Calculations on a Mo dopant on a Pt site in CuAu-type NiPt (sublattice concentration 1/16) with r2SCAN yield a lattice constant a of 2.704 angstrom, a lattice parameter c of 3.573 angstrom, an average of the 12 shortest interatomic distances from the doping site of 2.614 angstrom and a per-atom volume change ΔV/V0 of -0.419 %.